Calculated properties

crystal  space group  system  theory  result
rhombohedral ordered InP0.875As0.125  R3  -3.6% strain along [0001], no Poisson relaxation  r²SCAN  mean nearest-neighbour distance 2.526 Å; distance from arsenic to the closest atom in its first coordination shell 2.580 Å; longest As–neighbour distance in the first coordination sphere 2.653 Å
monoclinic Sb4S2TeSeI4  Pm  sheared by +3.6% between the [010] and [100] axes  PBE+D3(BJ)  mean nearest-neighbour distance 2.782 Å; distance from sulfur to the closest atom in its first coordination shell 2.499 Å; longest S–neighbour distance in the first coordination sphere 2.743 Å
Cd2AsBr  R-3m  on the lattice of Cd2AsI  GGA-PBE  mean nearest-neighbour distance 2.937 Å; average of the 6 shortest interatomic distances from the Br site 3.277 Å
zinc-blende GaN  F-43m  +3% biaxial strain in the (001) plane, other dimensions held  GGA-PBEsol  mean nearest-neighbour distance 1.987 Å; distance from gallium to the closest atom in its first coordination shell 1.987 Å; longest Ga–neighbour distance in the first coordination sphere 1.987 Å